an As dangling bond (backed by one Al, one Ga and one In) near the interface of Al2O3 on As-terminated In0.5Ga0.5As(001), 0.8 Å into the In0.5Ga0.5As from interface 2, the lower As-terminated (001) face of In0.5Ga0.5As against Al2O3; hybrid DFT (HSE06) (remark: one site in one model; the defect moves or rebonds away from this site; this method failed its lab check on Si and SiC); transition level above valence band of In0.5Ga0.5As (+1/-1): 0.44 eV; transition level below conduction band of In0.5Ga0.5As (+1/-1): 0.08 eV; transition level above valence band of amorphous Al2O3 (+1/-1): 4.02 eV; transition level below conduction band of amorphous Al2O3 (+1/-1): 1.42 eV
Mg-doped ZnO in the planar-constrained layered hexagonal phase (25% overall cation substitution, dopants only in every other (0001) plane), stress-free, Zn36Mg12O48 cell; DFT-LDA (remark: the same calculation in HSE06 missed its lab check); theoretical band gap (counting any defect levels): 1.22 eV
BaCuSn2 (space group Cmcm), r2SCAN structure, axes c < a < b; DFT (r2SCAN); ballistic conductance per area (across the (001) plane): 0.460 ×10¹⁵ S/m²; ballistic conductance per area (across the (100) plane): 0.434 ×10¹⁵ S/m²; ballistic conductance per area (across the (010) plane): 0.212 ×10¹⁵ S/m²; ballistic conductance per area (across the (110) plane): 0.433 ×10¹⁵ S/m²; ballistic conductance per area (across the (101) plane): 0.418 ×10¹⁵ S/m²; ballistic conductance per area (across the (011) plane): 0.454 ×10¹⁵ S/m²
a-InGaZnO₄ (cooling rate 270 K/ps), O atom (bonded to 1 In, 1 Ga and 1 Zn; 3.46 Å from the defect) at interstitial H (charge -1; as a hydroxyl; nearest metals Zn at 2.5 Å, Ga at 2.6 Å, Zn at 2.6 Å, Ga at 2.8 Å and In at 2.8 Å); HSE06 on r2SCAN geometries (remark: such values missed their lab check; a learned potential made the glass; it may ionize in a larger cell; metals trap two of the electrons, and in HSE06 such forms are almost never as stable as charge +1); quadrupole coupling C_Q of ¹⁷O: 5.37 MHz
isolated system of one neutral calcium atom and one neutral osmium atom, lowest electronic state found, spin-unrestricted; scalar-relativistic r2SCAN; expectation value of S² (0.7 Å apart): 0.00; expectation value of S² (0.8 Å apart): 0.00; expectation value of S² (0.9 Å apart): 0.00; expectation value of S² (1 Å apart): 0.00; expectation value of S² (1.1 Å apart): 0.00; expectation value of S² (1.2 Å apart): 0.00
transfer of one fluorine atom from adsorbed MoNF₂ to the Mo/N-terminated β-Mo₂N(001) surface to leave adsorbed MoNF; rev-vdW-DF2 (remark: this method puts whole depositions too far uphill); reaction energy (each species adsorbed separately): 0.00 eV
α-germanium(II) telluride (space group R3m), vanadium-for-Ge substitution, with the pure elements as reservoirs; rev-vdW-DF2 with HSE06 band edges (remark: not checked against measurements); formation energy with Fermi level in mid gap: 0.37 eV; most stable charge with Fermi level in mid gap: 0.00 e
alpha-Al2O3 (space group R-3c), C migration by the interstitial mechanism, path: the lowest for long-range travel, charge -2; DFT (r2SCAN) (remark: not checked against measurements); migration barrier: 2.12 eV; migration volume (positive if pressure raises the barrier): 3.6 Å³; slope of the migration barrier with tensile biaxial strain in the (001) plane: 29 meV/%; slope of the migration barrier with tensile strain under uniaxial stress along [100] (minimum over orientations): -87 meV/%; slope of the migration barrier with tensile strain under uniaxial stress along [100] (maximum over orientations): 99 meV/%
adlayer of RuCp on Ru(10-15), 1.69 nm² cell; optB88-vdW//rev-vdW-DF2 (remark: not checked against measurements); mean formation energy per adsorbate (4.1 per nm², against Ru(s), CH4(g) and H2(g)): 4.65 eV
monoclinic HfO2 (space group P21/c), C on O's site next to Si on Hf's site, charge +3, spin 1/2, on the O site with 3 Hf at a mean 2.08 Å, about C1 symmetry, nucleus: C with 2 O at 1.33 to 1.38 Å, 1 Si at 1.84 Å and 1 Hf at 2.71 Å, part of the defect and with the most spin; DD-PBE0 on HSE06 geometries; isotropic ¹³C hyperfine coupling a: 118 MHz; axial ¹³C hyperfine coupling b (A∥ = a + 2b): 54.7 MHz; net spin on the atom (in its Voronoi cell): 0.563 electrons
chlorine-terminated Si(110) surface, reaction SiH4(g) + Cl* → SiH3* + HCl(g) (exchange with a surface group; the two bonds swap partners) at a surface Si atom, 1.25 nm² cell; HSE06-D3(BJ)//r2SCAN+rVV10 (remark: not checked against measurements; includes the strain of a crowded layer); activation barrier (from the adsorbed state): 3.53 eV; transition-state energy (relative to the separated reactants): 3.33 eV; reverse barrier (from the adsorbed products): 2.96 eV; overall barrier (largest rise from any state to a later one, desorption included): 3.53 eV
Mo(N(CH3)2) adsorbed on Mo(111); rev-vdW-DF2; net Bader charge on the adsorbate: -0.31 e; work function change on adsorption (one adsorbate per 1.2 nm²): -0.36 eV; highest harmonic wavenumber of the adsorbate: 2987 cm-1
amorphous Ga-Zn oxide (Ga:Zn = 1:1), O atom (neighbours Ga at 1.87 Å (which has 4 O), Ga at 1.89 Å (4 O), Zn at 1.90 Å (4 O); 2.84 Å from the defect) at an O vacancy holding one H (charge +1; as H on metal; the missing O was bonded to 3 Ga; nearest metals Ga at 1.7 Å, Ga at 2.0 Å, Ga at 2.7 Å, Zn at 3.2 Å and Zn at 3.2 Å); LAK ΔSCF on r2SCAN geometries (remark: not checked against measurements; a learned potential made the glass; without the cell's charged background, about 0.2 eV higher per unit of positive charge); core-level O 1s binding-energy shift (relative to its element's mean in the defect-free film): 0.08 eV
gas-phase oxidative addition Ir(C2H4)(acac) + NH3 → IrH(C2H4)(acac)(NH2), acac: acetylacetonate; transition-state theory with Eckart tunneling on PBE0-D3(BJ)//ωB97X-D3(BJ) (remark: the same calculation in ωB97M-V missed its lab check on rates; overstated, as the saddle lies below the reactants; may be far slower at low pressure; the pair may be trapped as a complex); log10 of the rate constant in cm³ molecule⁻¹ s⁻¹ (100 °C, high-pressure limit): -9.3; log10 of the rate constant in cm³ molecule⁻¹ s⁻¹ (200 °C, high-pressure limit): -9.2; log10 of the rate constant in cm³ molecule⁻¹ s⁻¹ (300 °C, high-pressure limit): -9.2; log10 of the rate constant in cm³ molecule⁻¹ s⁻¹ (400 °C, high-pressure limit): -9.4
polar orthorhombic (Pca21) HfO2 with La on 12.5% of the cation sites and Nb on 12.5% of the cation sites, stress-free, one quasi-random Hf24La4Nb4O64 cell, uniform polarization reversal with oxygen crossing the cation planes, through Pbcm; HSE06 on r2SCAN+rVV10 geometries; theoretical band gap (at the transition state): 4.42 eV
porous OSG (SiCOH) network of composition Si₂₇C₁₈O₄₅H₅₄ with three Si atoms for every two methyl groups, one Ne atom; r2SCAN on r2SCAN+rVV10 geometries (remark: not checked against measurements; the glass is a bond-switching model); solution energy at the lowest site (from the free gas, negative if bound, median over 5 cells): -0.05 eV